First-principles data

Q: What does r²SCAN give for Nb5Au (C2/m)?
A: The volume is 17.9 Å³/atom.

Task: estimate the r²SCAN result for Zr$_{6}$C (P$\bar{3}$1m, no. 162).
Answer: volume 21.3 Å³/atom

Q: What does r2SCAN+rVV10 give for ordered MoOI$_{0.5}$Cl$_{3.5}$ (P1, no. 1) (+1.5% biaxial strain in the (100) plane)?
A: The volume is 24.7 Å³/atom.

Q: What does PET-OMAD-S+D3(BJ) (machine-learned potential) give for ordered Al$_{0.25}$Ga$_{0.75}$SBr (Cm, no. 8)?
A: The volume is 23.6 Å³/atom.

Q: What does GFN1-xTB (tight binding) give for Zr$_{2}$WReS$_{8}$ (Pmm2, no. 25) (remark: doubtful: it relaxed to a cell whose proportions differ from the given one's by over 8%)?
A: The volume is 18.8 Å³/atom.

Q: What does MACE-MPA-0+D3(BJ) (machine-learned potential) give for HoSCl (Pmmn) (at 8 GPa)?
A: The volume is 21.8 Å³/atom.

Q: What does PET-OMat-S (machine-learned potential) give for Hf$_{4}$CoNi$_{3}$Ge$_{4}$ (I$\bar{4}$2m, no. 121)?
A: The volume is 15.6 Å³/atom.

Q: What does MACE-MPA-0 (machine-learned potential) give for Fe$_{2}$PtNi$_{9}$ (P4/mmm, no. 123)?
A: The volume is 11.5 Å³/atom.

Q: What does GGA-PBEsol give for Zr3Rh2Cu (P4/mmm)?
A: The volume is 17.1 Å³/atom.

Q: What does r²SCAN give for Mo$_{3}$InO$_{9}$ (P6mm, no. 183) (+2.4% uniaxial strain along [0001])?
A: The volume is 14.6 Å³/atom.

Q: What does PET-OMat-S (machine-learned potential) give for MnNiZn$_{6}$ (I4/mmm, no. 139) (remark: doubtful)?
A: The volume is 13.1 Å³/atom.

Task: estimate the HSE result for ordered CdBe$_{2}$Se$_{1.5}$Te$_{1.5}$ (P3m1, no. 156).
Answer: volume 23.5 Å³/atom

Task: estimate the PET-OMat-S (machine-learned potential) result for MgCd$_{5}$SeTe$_{5}$ (P3m1, no. 156).
Answer: volume 34.8 Å³/atom

Q: What does r2SCAN+SOC give for NbW$_{7}$ (P4/mmm, no. 123) (at 16 GPa)?
A: The volume is 15.4 Å³/atom.

Task: estimate the PET-OMAD-S (machine-learned potential) result for silicon ditelluride (Pa$\bar{3}$, no. 205).
Answer: volume 25.5 Å³/atom

Q: What does CHGNet 0.3.0 (machine-learned potential) give for ordered CuGa$_{2}$S$_{3}$I$_{0.5}$Br$_{0.5}$ (P1, no. 1) (at 6 GPa)?
A: The volume is 20.1 Å³/atom.